{"formula": "AsTe₂", "sg": "P2₁", "xc": "r2SCAN+D4", "theoretical HOMO-LUMO gap [eV]": 0.053}
{"formula": "Cd7ZnSe5Te3", "sg": "P3m1", "case": "Bi substituting for Se (site 3 of 5), 1 in 15", "xc": "HSE06", "theoretical HOMO-LUMO gap [eV]": 0.000}
{"formula": "cubic PdSe₂", "case": "Pb dopant on a Pd site, 12.5% Pb substitution", "xc": "HSE06", "theoretical HOMO-LUMO gap [eV]": 0.000}
{"formula": "PbZnS₂", "sg": "P3m1", "case": "neutral vacancy on the Pb sublattice (3-fold site), 32-site supercell", "xc": "LDA", "remark": "doubtful: the moment doesn't fit the electron count, so bands are partly filled on this k-mesh", "theoretical HOMO-LUMO gap [eV]": 0.000}
{"formula": "CsLi₂BiBr₆", "sg": "R3̄", "case": "Ge dopant on a Bi site, 1/4 substitution", "xc": "ωB97X", "theoretical HOMO-LUMO gap [eV]": 5.077, "net magnetic moment of the simulation cell (spin only) [μ_B]": 1, "maximum atom-resolved spin moment [μ_B]": 0.226}
{"formula": "SnGe₂Si₄", "sg": "Imm2", "xc": "GFN1-xTB (tight binding)", "theoretical HOMO-LUMO gap [eV]": 0.129}
{"formula": "Cd₃SSe₂", "sg": "P3m1", "case": "P dopant on a Se site (site 2 of 4), 8.33% P substitution", "xc": "HSE06", "theoretical HOMO-LUMO gap [eV]": 0.000}
{"formula": "FeF₃", "sg": "I4₁/amd", "case": "Ru dopant on a Fe site, 1/8 substitution", "xc": "HSE06", "theoretical HOMO-LUMO gap [eV]": 2.060, "net magnetic moment of the simulation cell (spin only) [μ_B]": 4, "maximum atom-resolved spin moment [μ_B]": 4.277}
{"formula": "In₇GaAs₆Sb₂", "sg": "Pm", "xc": "HSE06", "theoretical HOMO-LUMO gap [eV]": 0.126}
{"formula": "BN", "sg": "P6̄m2", "case": "Au dopant on a B site (site 1 of 2), 5.56% Au substitution", "xc": "DSH", "theoretical HOMO-LUMO gap [eV]": 3.083, "net magnetic moment of the simulation cell (spin only) [μ_B]": 2, "maximum atom-resolved spin moment [μ_B]": 0.335}
{"formula": "GaAl4P2As3", "sg": "R3m", "case": "Cd substituting for Ga, 1 in 4", "xc": "HSE06", "theoretical HOMO-LUMO gap [eV]": 0.000}
{"formula": "Pb₃CdSn₃Te₇", "sg": "P1", "case": "neutral Pb-on-Te antisite defect (site 4 of 7), 28-site supercell", "xc": "HSE06", "theoretical HOMO-LUMO gap [eV]": 0.000}